{"formula": "bare Mo(110)", "case": "ordered monolayer of the thiol C11H22S (R-SH → RS* + ½ H2, R = undec-10-enyl), 3.58 molecules per nm², 1 per cell", "xc": "r2SCAN+rVV10 on rev-vdW-DF2 geometries", "remark": "this kind of calculation missed its lab check; such changes were mostly too negative", "change in work function on coating [eV]": -1.38}
{"formula": "bare α-Al2O3(0001)", "case": "ordered monolayer of the amine C6H7N (R-NH2 → RNH2*, R = phenyl), 2.56 molecules per nm², 1 per cell", "xc": "optB88-vdW on rev-vdW-DF2 geometries", "remark": "this kind of calculation missed its lab check; such changes were mostly too negative", "change in work function on coating (the step in the vacuum level, with no band bending) [eV]": -1.26}
{"formula": "adsorbate-free Cu(100) surface", "case": "ordered monolayer of the carboxylic acid C3H6O2 (R-COOH → RCOO* + ½ H2, R = ethyl), 5.26 molecules/nm², 2 per cell", "xc": "rev-vdW-DF2", "remark": "this kind of calculation missed its lab check; such changes were mostly too negative", "change in work function on coating [eV]": -0.85}
{"formula": "pristine m-HfO2(-111)", "case": "ordered monolayer of the phosphonic acid C11H26NO3P (R-PO(OH)2 → RPO3H* + H*, R = 11-aminoundecyl, H* on a surface anion), 4.58 molecules/nm², 2 per cell", "xc": "optB88-vdW on rev-vdW-DF2 geometries", "remark": "this kind of calculation missed its lab check; such changes were mostly too negative; a proton has passed between the heads, so the equation gives their average form", "change in work function on coating (the step in the vacuum level, with no band bending) [eV]": -1.84}
{"formula": "bare (101)-oriented anatase TiO2 substrate", "case": "ordered monolayer of the amine C10H6F17N (R-NH2 → RNH2*, R = 1H,1H,2H,2H-perfluorodecyl), 2.58 molecules/nm², 1 per cell", "xc": "optB88-vdW on rev-vdW-DF2 geometries", "remark": "this kind of calculation missed its lab check; such changes were mostly too negative", "change in work function on coating (the step in the vacuum level, with no band bending) [eV]": -1.26}